Computed values

1. amorphous SiO₂ surface model (OH coverage = 4.1 nm⁻²), band of the bend of OH bonded to Si (the highest in wavenumber of 3 such; one mode per cell) at the reacting site before the step O-H* + SiH3(NiPr2) → O-SiH3* + HNiPr2, computational cell 1.5 nm² in area: rev-vdW-DF2 (remark: not checked against measurements; one small patch, and a learned potential made the glass) integrated IR absorption intensity per cell, polarised along the surface normal 25 km/mol
2. Si(110) slab with H atoms on the remaining surface sites, band of the bend of SiH bonded to three Si (2 modes per cell) at the reacting site before the step SbH3(g) → SbH2* + H* (at two bonded surface atoms (bare Si and bare Si)), computational cell 1.3 nm² in area: rev-vdW-DF2 (remark: not checked against measurements) integrated IR absorption intensity per cell, polarised along the surface normal 0.8 km/mol
3. hydroxylated monoclinic HfO2(-111), with 2.3 terminal OH and 2.3 bridging OH per nm², band of the bend of OH bonded to two Hf (the higher in wavenumber of 2 such; one mode per cell) at the reacting site before the step O-H* + SiMe2(NMe2)2 → O-SiMe2(NMe2)* + HNMe2, 1.3 nm² cell: r2SCAN+rVV10 (remark: not checked against measurements) integrated IR absorption intensity per cell, polarised along the surface normal 0.4 km/mol
4. H-covered Ge(001)-2×1, with its top layer of Si, band of the rock of SiH2 bonded to two Ge (2 modes per cell) at the reacting site before the step H* + H* → H2(g) (with both atoms from the first of two neighbouring top atoms that aren't dimerised (SiH-H and SiH-H); each site atom also has an outer H), computational cell 2.6 nm² in area: r2SCAN+rVV10 (remark: not checked against measurements; this method's intensities are noisy on Si and Ge, and weak ones by twofold or more) integrated IR absorption intensity per cell, polarised along the surface normal 0.2 km/mol
5. hydroxylated m-ZrO₂(1̄11) with 2.3 terminal OH, 2.3 bridging OH and 2.3 adsorbed H₂O per nm², band of the O-H stretch of hydrogen-bonded OH2 bonded to Zr (3 modes per cell), computational cell 1.3 nm² in area: DFT-PBEsol (remark: not checked against measurements) integrated IR absorption intensity per cell, polarised along the surface normal 23 km/mol
6. hydroxyl-terminated beta-Ga₂O₃(010) with 5.8 terminal and 5.8 bridged OH per nm², band of the O-H stretch of OH bonded to Ga (4 modes per cell), computational cell 1.4 nm² in area: DFT-PBEsol (remark: not checked against measurements; rough, from few k-points) IR intensity per cell summed over both in-plane directions 350 km/mol
7. NH₂/NH-terminated β-Si₃N₄(0001) (6.0 NH₂ nm⁻², 6.0 NH nm⁻²), band of the bend of NH bonded to two Si (2 modes per cell) at the reacting site before the step Mo(CO)6 → Mo(CO)5* + CO, computational cell 1.5 nm² in area: DFT-PBEsol (remark: not checked against measurements) integrated IR absorption intensity per cell, polarised along the surface normal 17 km/mol
8. AlN(101̄0) with all Al on-top sites singly occupied by NH₂ and all N on-top sites by H, band of the umbrella of CH3 bonded to N (mixed with the antisymmetric deformation of CH3 bonded to N; 6 modes per cell) at the reacting site after the step N-H* + Hf(NMe2)4 → N-Hf(NMe2)3* + HNMe2, computational cell 0.9 nm² in area: DFT-PBEsol (remark: not checked against measurements; the product may have lower forms) integrated IR absorption intensity per cell, polarised along the surface normal 0.3 km/mol
9. clean Si0.75Ge0.25(001)-2×1, band of the antisymmetric Si-Cl stretch of Cl bonded to Si (one mode per cell) at the reacting site after the step SiH2Cl2(g) → SiHCl2* + H* (at the two atoms of one dimer (bare Si and bare Si)), computational cell 2.4 nm² in area: DFT-PBEsol (remark: not checked against measurements; the product may have lower forms) integrated IR absorption intensity per cell, polarised along the surface normal 0.4 km/mol
10. a-Al₂O₃ with an areal F density of 7.2 atoms nm⁻², band of the antisymmetric Al-F stretch of F bonded to two Al (mixed with the motion of the slab's own bonds; one mode per cell), computational cell 1.1 nm² in area: DFT-PBEsol (remark: not checked against measurements; one small patch, and a learned potential made the glass; less sure, as it couples to atoms that were held; rough, from few k-points) IR intensity per cell summed over both in-plane directions 220 km/mol
11. hydroxylated MgO(111), with 13.1 bridging OH per nm², band of the antisymmetric deformation of CH3 bonded to Si (6 modes per cell) at the reacting site after the step O-H* + SiMe3(NMe2) → O-SiMe3* + HNMe2, computational cell 0.9 nm² in area: DFT-PBEsol (remark: not checked against measurements; the product may have lower forms; rough, from few k-points) IR intensity per cell summed over both in-plane directions 4.7 km/mol
12. hydroxylated wurtzite ZnO(0001), with 5.6 bridging OH per nm², band of the O-H stretch of OH bonded to three Zn (6 modes per cell), 1.1 nm² cell: DFT-PBEsol (remark: not checked against measurements; the slab has an unscreened polarization field) integrated IR absorption intensity per cell, polarised along the surface normal 9.5 km/mol
13. bare ruthenium (0001) substrate, band of the rock of CH3 bonded to N (the 2nd highest in wavenumber of 3 such; one mode per cell) at the reacting site before the step NMe2* + H* → HNMe2 (earlier: HNMe2 dissociates at a bond to H), computational cell 1.0 nm² in area: rev-vdW-DF2 (remark: not checked against measurements) integrated IR absorption intensity per cell, polarised along the surface normal 0.0 km/mol
14. otherwise hydrogen-passivated Si₀.₅Ge₀.₅(001)-2×1 surface, band of the umbrella of SiH3 bonded to Si (2 modes per cell) at the reacting site after the step Si2H6(g) → SiH3* + SiH3* (at the two atoms of one dimer (bare Si and bare Si)), computational cell 2.5 nm² in area: rev-vdW-DF2 (remark: not checked against measurements; the product may have lower forms) integrated IR absorption intensity per cell, polarised along the surface normal 190 km/mol
15. clean AlAs(110), band of the skeletal bend at C bonded to As and three C (mixed with the C-C stretch of CH3 bonded to C; rock of CH3 bonded to C; the highest in wavenumber of 3 such; 2 modes per cell) at the reacting site after the step AsH2C(CH3)3(g) → AsHC(CH3)3* + H* (at two bonded surface atoms (bare Al and bare As)), computational cell 1.4 nm² in area: DFT-PBEsol (remark: not checked against measurements; the product may have lower forms) integrated IR absorption intensity per cell, polarised along the surface normal 0.5 km/mol